* YScN₂ [P4/mmm]: DFT-LDA (remark: doubtful: it includes the strain energy of another functional's geometry) formation energy per atom -2.1 eV per atom